D024 TiPt$_{3}$ (No. 194) was studied in DFT-r2SCAN, where its energy of formation equals -0.92 eV/atom.
ordered AgIn$_{0.5}$Al$_{0.5}$Te$_{2}$ (No. 82) was studied in r²SCAN+rVV10, where its energy of formation equals -0.36 eV/atom.
Within DFT-r2SCAN, Al2 B2 Co1 Mn2 (No. 65) is found to have an energy of formation of -0.44 eV/atom.
Within r²SCAN+rVV10, a random alloy of Zr$_{x}$Ti$_{1-x}$Te$_{2}$ (x = 0.238) (No. 164) is found to have an energy of formation of -0.88 eV/atom.
Within r²SCAN+rVV10, BaSrCu2 (P63mc) is found to have an energy of formation of -0.03 eV/atom.
A random alloy of Ti0.75Hf0.25O2 (Pbca) was studied in DFT-r2SCAN, where its energy of formation equals -3.42 eV/atom.
C$_{10}$H$_{8}$CdN$_{2}$O$_{4}$S (No. 113) was studied in r²SCAN+rVV10, where its energy of formation equals -0.35 eV/atom.
A random alloy of NiTi$_{x}$Mn$_{1-x}$O$_{3}$ (x = 0.5) (No. 148) was studied in r²SCAN+U, where its energy of formation equals -2.06 eV/atom.
Within DFT-r2SCAN, a random alloy of Ag$_{1-x}$Rh$_{x}$ (x = 0.254) (No. 225) is found to have an energy of formation of 0.15 eV/atom.
Within DFT-r2SCAN, a random alloy of GdYWO$_{6}$ (No. 19) is found to have an energy of formation of -3.27 eV/atom.
Within DFT-r2SCAN, Mg1 S4 Sc2 (No. 227) is found to have an energy of formation of -2.06 eV/atom.
ordered MnSb$_{0.75}$As$_{0.25}$ (No. 187) was studied in DFT-r2SCAN, where its energy of formation equals -0.26 eV/atom.
Cr1 S4 Ti1 (No. 12) was studied in r²SCAN+rVV10, where its energy of formation equals -1.13 eV/atom.
A random alloy of BaAl$_{2}$Ge$_{0.5}$Si$_{1.5}$ (No. 139) was studied in DFT-r2SCAN, where its energy of formation equals -0.39 eV/atom.
A random alloy of CaSn$_{x}$Zr$_{1-x}$O$_{3}$ (x = 0.75) (No. 62) was studied in DFT-r2SCAN, where its energy of formation equals -2.78 eV/atom.
Within r²SCAN+rVV10, a random alloy of Ti$_{x}$Zr$_{1-x}$S$_{3}$ (x = 0.5) (No. 11) is found to have an energy of formation of -1.29 eV/atom.
Within r²SCAN+rVV10, a random alloy of ZnSn(Sb$_{1-x}$P$_{x}$)$_{2}$ (x = 0.104) (No. 122) is found to have an energy of formation of -0.09 eV/atom.
A random alloy of MoSe1.25S0.75 (P63/mmc) was studied in r²SCAN+rVV10, where its energy of formation equals -0.84 eV/atom.
At3 Y1 (No. 12) was studied in r²SCAN+rVV10, where its energy of formation equals -1.33 eV/atom.
Y4As3 (R-3m) was studied in r²SCAN+rVV10, where its energy of formation equals -1.52 eV/atom.
A random alloy of (Co$_{x}$Fe$_{1-x}$)$_{2}$B (x = 0.25) (No. 140) was studied in DFT-r2SCAN, where its energy of formation equals -0.23 eV/atom.
Bi1 Ga1 Te1 (No. 8) was studied in r²SCAN+rVV10, where its energy of formation equals -0.19 eV/atom.
A random alloy of W$_{x}$Cr$_{1-x}$Te$_{2}$ (x = 0.625) (No. 194) was studied in r²SCAN+rVV10, where its energy of formation equals -0.11 eV/atom.
Cl2 H1 Pa1 (No. 160) was studied in r²SCAN+rVV10, where its energy of formation equals -1.60 eV/atom.